Simulation summary

compound; symmetry; method; calculated electronic band gap [eV]
Mg₃NF₃; Pm-3m; GW (G0W0@r²SCAN); 7.11
Al₄Si₂C₅; P2₁/c; DFT-HSE06; 2.31
Bi₂Mg₁₆Cd₇Te₂₃; P1; HSEsol; 1.50
LaCuTeSe; P2₁/c; DFT-HSE06; 1.02